Q: What does r2SCAN on HSE06 geometries give for a defect pair of N-site As and Ga-site Mg in hexagonal GaN (charge 0, spin 1/2, about C3v symmetry, nucleus: Ga with 4 N at 1.94 to 1.95 Å, 4.64 Å from the atom with the most spin, mean of 6 alike) (remark: the isotropic part lacks core polarization; in a test radical the isotropic part was over 25% off the all-electron value)?
A: The isotropic ⁶⁹Ga hyperfine coupling a is -5.72 MHz and the axial ⁶⁹Ga hyperfine coupling b (A∥ = a + 2b) is 0.88 MHz.

Task: estimate the PBEsol on HSE06 geometries result for Ga-site Hg in monoclinic Ga$_{2}$O$_{3}$ (charge +1, spin 1, on the Ga site with 6 O at a mean 2.00 Å, about Cs symmetry, nucleus: Ga with 6 O at 1.91 to 2.13 Å, 3.19 Å from the atom with the most spin, mean of 2 alike) (remark: the isotropic part lacks core polarization).
Answer: isotropic ⁶⁹Ga hyperfine coupling a -16.3 MHz and axial ⁶⁹Ga hyperfine coupling b (A∥ = a + 2b) -0.14 MHz

Q: What does r2SCAN on HSE06 geometries give for a defect pair of Ga-site B and an As-site vacancy in zinc-blende GaAs (space group F$\bar{4}$3m) (charge 0, spin 1/2, about Cs symmetry, nucleus: Ga with 4 As at 2.45 to 2.47 Å, 3.63 Å from the atom with the most spin, mean of 3 alike) (remark: this charge is never the stable one; the isotropic part lacks core polarization; in a test radical the isotropic part was over 25% off the all-electron value)?
A: The isotropic ⁶⁹Ga hyperfine coupling a is 328 MHz and the axial ⁶⁹Ga hyperfine coupling b (A∥ = a + 2b) is 8.47 MHz.

Task: estimate the HSE06 result for a defect pair of Ga-site Mg and P-site O in 3C-GaP (charge -1, spin 1/2, about Cs symmetry, nucleus: Ga with 3 P at 2.36 to 2.38 Å, with the most spin) (remark: the isotropic part lacks core polarization).
Answer: isotropic ⁶⁹Ga hyperfine coupling a 1936 MHz and axial ⁶⁹Ga hyperfine coupling b (A∥ = a + 2b) 86.4 MHz